Calculated properties

compound  space group  method  remark  ω_max(Γ) [cm^-1]
Fe5Pt4Ni  Pmmm  DFT (PBEsol)  without LO-TO splitting  259
V2NiCu  P4/mmm  MACE-MPA-0 (machine-learned potential)  without LO-TO splitting  233
Ti4Ta4W3  C2/m, #12  MACE-MPA-0 (machine-learned potential)  without LO-TO splitting  212
In4GaP4Sb  Imm2, #44  PET-OMat-S+D3(BJ) (machine-learned potential)  without LO-TO splitting  327